## Mg$_{2}$BN$_{2}$Br (C2/c, #15), (001) surface plane, 12.2 Å thin film
r²SCAN results
computed bandgap energy: 3.6 eV

## La$_{2}$Pd$_{2}$ZnSn (Pmc2$_{1}$, #26)
r²SCAN results
ρ: 8.073 g/cm^3
average nearest-neighbor distance: 2.804 Å
lattice parameter a: 4.621 Å
lattice parameter b: 8.060 Å
cell parameter along the c axis: 7.453 Å
mean bond length at the Zn site for 4-fold coordination: 2.768 Å